First-principles data

r2SCAN meta-GGA gives CaCm₂H₈ in Immm, No. 71 a mean electron effective mass of 0.98 m_e.
r2SCAN meta-GGA gives CaMg₈Rh₄ in I4/mmm, No. 139 a nearest neighbours (Mg–Rh) of 2.71 Å and a nearest neighbours (Ca–Mg) of 2.99 Å.
r2SCAN meta-GGA predicts that La₈Cu₃O₁₆ in P1, No. 1 has an elastic constant (C44) of 54.7 GPa, an elastic constant (C55) of 66.0 GPa, an elastic constant (C66) of 65.2 GPa, an elastic constant (C14) of 0.6 GPa, an elastic constant (C15) of 6.4 GPa and an elastic constant (C16) of 6.1 GPa.
r2SCAN meta-GGA predicts that Ni5Cu in Cmmm has a volume of 10.6 Å³/atom.